First-principles data

Zr4Mg5 (I4/mmm, #139) | PBEsol (remark: without LO-TO splitting) | top zone-centre optical mode: 245 cm^-1
Bi2PTe3 (Cm, #8) | r2SCAN+D3(BJ) | d_avg (Bi site to first-shell neighbours): 3.054 Å
Zr2HfSe6 (P-31c, #163), +2% (0001) biaxial strain, out-of-plane dimension fixed | HSE06+D3(BJ) | computed bandgap energy: 1.15 eV
NiCo2Fe5 (R3m, #160), +2.4% (0001) biaxial strain | MEAM (force field) | strain energy: 15.90 meV per atom | average in-plane normal stress (+ tensile, − compressive): 8.848 GPa